Computed values

1. Al₂B₂P₃Sb (space group #160): DFT (LDA) atomic volume 17.2 Å^3/atom
2. AlInGa₂As₃Sb (space group #38), +4.5% biaxial strain in the (001) plane, other dimensions held: r²SCAN+SOC strain energy per atom 40.83 meV/atom, average in-plane stress (tensile positive) 5.120 GPa